Calculated properties

α-quartz silicon(IV) oxide, Ga replacing Si adjacent to N replacing O, in its lowest form at each charge by DD-r²SCAN (remark: the supercell may bias an open shell's anisotropy; depends on the cell's size; not checked against measurements) -> min eig(Pij), elastic dipole tensor, q = +1, EF − E_VBM = 0 (positive for expansion) -21.4 eV, middle principal elastic dipole moment at charge +1, Fermi level at VBM (sign convention: positive expands the crystal) 6.9 eV, largest principal elastic dipole component, q = +1, Fermi level referenced to and set at the VBM (positive sign for lattice dilation) 12.2 eV
Co/Si-terminated CoSi2(110) with adsorbed SiF3CH3 by rev-vdW-DF2 -> ΔE_ZPE,ads 0.01 eV, Bader net charge Q_ads -0.06 e, ΔΦ_ads at an area of 1.21 nm² per adsorbate -0.02 eV, upper end of the adsorbate's harmonic vibrational spectrum 3037 1/cm
free-standing (111) slab of nonpolar orthorhombic (Pbcn) ZrO2 with 5 cation layers, indexed on a 5.0 × 5.6 × 5.2 Å cell, with 1 HF taken up on each face per 48 Å² cell by r²SCAN+rVV10 (remark: not checked against measurements; the Pbcn crystal isn't quite a minimum; it may have no barrier to the lower form; sensitive to the arrangement of H; only metastable) -> ⟨M–F⟩ bond length of 2-coordinated F at the lower-vacuum-level termination 2.19 Å, Bader charge averaged over F sites bound to 2 cations on the face of lower vacuum level -0.79 e, ⟨M–O⟩ bond length of 2-coordinated O at the lower-vacuum-level termination 2.00 Å, Bader charge averaged over O sites bound to 2 cations on the face of lower vacuum level -1.28 e, ⟨M–O⟩ bond length of 3-coordinated O at the lower-vacuum-level termination 2.13 Å, Bader charge averaged over O sites bound to 3 cations on the face of lower vacuum level -1.34 e
clean m-HfO2(-111), surface O atom (bonded to 2 Hf, and to Si of the adsorbate; 0.1 Å above the adsorbate-free surface's top heavy atom; one of 2 alike) beside the adsorbed product of the step SiCl3* → SiCl2* + Cl* (earlier: Si2Cl6 dissociates at its bond to SiCl3; SiCl3 = trichlorosilyl), coverage 0.76 per nm² by r²SCAN on r²SCAN+rVV10 geometries (remark: the product may have lower forms) -> Bader effective charge of oxygen in the ground state -1.50 e, q_Bader(O) with the core hole (hole charge included) -0.87 e, range (max − min) of O 1s shifts over like atoms in the initial-state approximation 0.06 eV
gallium zinc oxide (amorphous, 5 Ga per 1 Zn), O atom (bonded to 3 Ga and 1 Zn; to 2 Ga and 1 Zn without the defect; 3.37 Å from the defect) at an O vacancy with one H 2.1 Å away (charge -1; as H on metal; the missing O was bonded to 3 Ga; the metals nearest to the vacant site are Ga at 1.5 Å, Ga at 1.7 Å, Ga at 2.5 Å, Ga at 3.5 Å and Zn at 3.5 Å) by LAK on r²SCAN geometries (remark: such values missed their lab check; a learned potential made the glass; metals trap two of the electrons) -> ¹⁷O NMR quadrupolar coupling parameter C_Q -2.70 MHz
(110) surface of silicon with every outermost atom terminated by a single hydrogen atom, etch step (*Si)Si(OH)3 + H2O2(g) → *Si(OH) + Si(OH)4(g) (H2O2 breaking the last Si-Si back bond; once the site has reacted with 2 H2O), 1.25 nm² cell by transition-state theory on RPBE//r²SCAN+rVV10 (remark: r2SCAN+rVV10 missed its lab check on barriers; a lower path may exist) -> log₁₀ of the barrier-crossing rate (s⁻¹ per free site) from the gas phase at 25 °C and 1 Torr -20.4, log₁₀ of the barrier-crossing rate (s⁻¹ per free site) from the gas phase at 250 °C and 1 Torr -11.3, log₁₀ of the barrier-crossing rate (s⁻¹ per free site) from the gas phase at 600 °C and 1 Torr -6.3, log10 of the forward rate constant (s⁻¹) at 25 °C, starting from the adsorbed reactant -11.2
reaction SiHCl3* → SiHCl2* + Cl* on Si-terminated PtSi(011) (axes b < a < c) precovered with 3.8 PF3 per nm², 1.58 nm² cell by optB88-vdW//rev-vdW-DF2 (remark: the same calculation in rev-vdW-DF2 missed its lab check on clean surfaces' barriers; the layer has a lower arrangement that the search missed; the barrier may be too high, as the path starts above the reactants' lowest state; the layer rearranges into a higher form than its reference, and a lower one may exist; the saddle is mainly another motion than the bond's breaking; the clean surface's value is doubtful) -> ΔEa,app (covered − clean), with gas-phase reference states 0.16 eV
Ge(100) slab with S surface coverage of 1.6 atoms per square nanometre, built from the bare p(2×2) surface with buckled dimers, removal of one surface atom as GeS(g), 1.28 nm² cell by rev-vdW-DF2//r²SCAN+rVV10 (remark: not checked against measurements; a rebuilt layer, which a real surface needn't reach; an upper bound) -> energy of removal at the most favourable site found, using surface ligands where any are needed 1.66 eV
clean Ta(110) surface, F atom (bonded to 2 Ta of the surface) of reacted NF3 (split into N (on Ta) and 3 × F (on Ta)), coverage 0.81 per nm² by r²SCAN ΔSCF on r²SCAN+rVV10 geometries (remark: its lab check passed, but had no case like this; other products may be lower) -> binding energy of the F 1s photoemission line (zero at the Fermi level, calibrated using one measured line) 684.75 eV
glassy In2O3, In atom (bonded to 6 O; to 5 O without the defect; 2.57 Å from the defect) at interstitial H (charge -1; as a hydroxyl; nearest metals In at 2.4 Å, In at 2.6 Å, In at 2.6 Å, In at 2.9 Å and In at 2.9 Å) by LAK on r²SCAN geometries (remark: such values missed their lab check, which had only other elements; a learned potential made the glass; it may ionize in a larger cell; metals trap two of the electrons, and in HSE06 such forms are almost never as stable as charge +1; includes a lasting rearrangement of the glass) -> C_Q(¹¹⁵In) -136 MHz
the reaction HfNF3* + H* → HfNF2* + HF* on Hf/N-terminated HfN(100) by RPBE//rev-vdW-DF2 (remark: a much lower path may exist; the saddle is mainly another motion than the bond's breaking; a reactant or product has no intact minimum) -> activation barrier with respect to the separately adsorbed reactants 3.08 eV
Si-Si bond oxidation in an aqueous medium with ClO⁻ as the oxidant (silicon represented by a Si(SiH3)3-SiH3 cluster), 3 further explicit waters, etchant at 1 mol/L, multistep oxidation by PBE0-D3(BJ)/SMD//B3LYP-D4 (remark: this method missed its lab check) -> relative Gibbs energy of the pre-reactive complex (25 °C, separated reactants as zero) 44.5 kJ mol⁻¹, ΔG of the pre-cleavage intermediate measured from the separated reactants at 25 °C 44.5 kJ mol⁻¹, Gibbs energy of the second transition state relative to the separated reactants (Si-O forms, Si-Si breaks and O-Cl breaks, 25 °C) 49.7 kJ/mol, Gibbs free energy of the product complex relative to the separated reactants at 25 °C -403.3 kJ mol⁻¹
hafnium diboride (P6/mmm), Cl bound to the Hf vacancy, Cl next to 4 B and 2 Hf, including the vacancy's formation, Cl taken from HCl with release of H2, removed Hf referred to the pure element by r²SCAN+rVV10 on rescaled r²SCAN geometries (remark: not checked against measurements) -> solution energy without ZPE correction 10.31 eV, ZPE-corrected solution energy (ZPE from r2SCAN) 10.31 eV
RuO(CH2CHCHCH2) adsorbed on O-precovered Ru(10-15) with 8.9 O atoms per nm², 1.35 nm² cell by optB88-vdW//rev-vdW-DF2 (remark: the same calculation in rev-vdW-DF2 missed its lab check on clean surfaces; the layer rearranges into a higher form than its reference, and a lower one may exist; a bond is so stretched that an adsorbate may be little more than its pieces; the search may have missed a lower arrangement of the layer) -> adsorption energy difference from the bare surface (positive if weaker) 2.11 eV
C diffusion along the Σ7 (321)[-111] symmetric tilt grain boundary in bcc Mo by r2SCAN meta-GGA (remark: this method missed its lab check) -> activation energy for migration of interstitial C along [-111] 0.55 eV, activation energy for migration of interstitial C along [1-45] 2.73 eV
tantalum(III) nitride (P-62m), P hopping between interstitial positions, at rest P takes a site of N and pushes that atom out, in the fastest direction, along [001], under 1 bar each of PH3 and H2, as if the solution stayed dilute and no compound formed by RPBE + harmonic transition-state theory on rescaled r²SCAN geometries and vibrations (remark: not checked against measurements; the small cell strains the interstitial, raising its energy; the small cell strains the saddle, raising its energy; one saddle of the network is mostly a move of host atoms, with an assumed prefactor; a lower path may have been missed) -> common logarithm of the permeability coefficient in atoms per metre per second at 100 °C -98.6, common logarithm of the permeability coefficient in atoms per metre per second at 400 °C -44.8, common logarithm of the permeability coefficient in atoms per metre per second at 800 °C -19.7
AlF2* → AlF* + F* on Pt(111) by rev-vdW-DF2 (remark: this method missed its lab check) -> intrinsic activation energy of the surface step, from the adsorbed reactant 1.62 eV
gaseous EtSH, name: ethanethiol by binary-encounter-Bethe (BEB) theory on G0W0 levels//ωB97X-D3(BJ) (remark: this method missed its lab check) -> total electron-impact ionization cross section at the peak 10.3 Å²
CH2CH2I on CH2CHCH2/Rh(111) at a precoverage of 3.0 CH2CHCH2/nm², 1.01 nm² cell by RPBE//rev-vdW-DF2 (remark: the same calculation in rev-vdW-DF2 missed its lab check on clean surfaces; the layer rearranges into a higher form than its reference, and a lower one may exist; an adsorbed state may be short-lived) -> formation energy w.r.t. CH4(g) + HI(g) + H2(g) 3.16 eV
RuSi (Pm-3m), in tension along [210], other stresses relaxed by r2SCAN meta-GGA (remark: past the first instability in r2SCAN) -> elastic strain energy per atom under a tensile strain of 21.2% 329.5 meV per atom, elastic strain energy per atom under a tensile strain of 22.5% 354.2 meV per atom
indium gallium oxide (amorphous, 1 In per 5 Ga), 14 O atoms (those within 4 Å of the defect) at an O vacancy (charge +2; the missing O was bonded to 2 In and 2 Ga; nearest metals Ga at 1.7 Å, Ga at 2.2 Å, In at 2.5 Å, In at 2.9 Å and Ga at 3.1 Å) by r2SCAN meta-GGA (remark: not checked against measurements; a learned potential made the glass; includes a lasting rearrangement of the glass; without the cell's charged background, about 0.2 eV higher per unit of positive charge) -> mean O 1s binding energy shift in the initial-state approximation, relative to the same atoms without the defect 0.13 eV
ordered Hf0.5Zr0.5O2 (Pc), Al replacing Zr adjacent to F replacing O, polar orthorhombic phase, Hf and Zr in alternate (001) planes, charge -1, spin 1/2, on the O site with 1 Hf and 2 Zr at a mean 2.11 Å, about C1 symmetry, nucleus: Zr with 6 O at 2.08 to 2.44 Å and 1 F at 2.47 Å, with the most spin by r²SCAN on HSE06 geometries (remark: hardly checked against measurements for such a metal; much of the isotropic part may be the PAW potential's error; the isotropic part is numerically unsure by about 3 MHz; the orbital term is left out, and may be large; the isotropic part lacks core polarization; in a test radical the isotropic part was over 25% off the all-electron value) -> ⁹¹Zr Fermi contact term A_iso 47.6 MHz
gas-phase abstraction reaction of Ga(CH3)3 with NH2 to give Ga(CH2)(CH3)2 and NH3 by ωB97M-V//ωB97X-D3(BJ) -> Eckart tunneling coefficient of the highest-lying transition state at 100 °C 4.6, Eckart tunneling coefficient of the highest-lying transition state at 200 °C 2.6, Eckart tunneling coefficient of the highest-lying transition state at 300 °C 2, Eckart tunneling coefficient of the highest-lying transition state at 400 °C 1.6
a 5-atom Pd cluster on bare RuAl(110), lowest form found, unreacted with the surface by r²SCAN+rVV10 (remark: this method missed its lab check; the program warned about an electronic state; the slab's magnetism may be an artefact; this method wrongly makes the bulk metal magnetic) -> formation energy per atom relative to the bulk metal -0.02 eV